I₆In₂Th in P2₁/c | HSE06 with spin-orbit coupling | Rashba contribution to the spin texture at the conduction band edge (HSE06) 0.00 % | ΔE_valley (VBM, HSE06) 0.000 meV | HSE06+SOC band gap indirectness (E_dir − E_g) 0.07 eV